Simulation summary

LAK on r²SCAN geometries run on amorphous phase of InGaZnO₄ (270 K/ps quench), O atom (bonded to 1 Ga and 2 Zn; to 1 In, 1 Ga and 2 Zn without the defect; 2.70 Å from the defect) at interstitial H (charge -1; as a hydroxyl; nearest metals Ga at 2.5 Å, Ga at 2.6 Å, Zn at 2.6 Å, Ga at 2.8 Å and Zn at 2.9 Å) (remark: such values missed their lab check; a learned potential made the glass; it may ionize in a larger cell; metals trap two of the electrons, and in HSE06 such forms are almost never as stable as charge +1) finished: ¹⁷O quadrupolar coupling constant C_Q = -3.20 MHz